First-principles data

## rhombohedral Pt2Te3 (0001) on cubic Dy2O3 (110)
r2SCAN+rVV10 with HSE06 band edges results
remark: this method failed a lab check: a barrier's change between two metals on one substrate; 4f levels left out
electron barrier: 3.53 eV
hole barrier: 1.96 eV

## monolayer GeS on NbSe2
r2SCAN+rVV10 with HSE06 band edges results
remark: this method failed a lab check: a barrier's change between two contacts, against spectra
electron barrier: 2.13 eV
hole barrier: 0.265 eV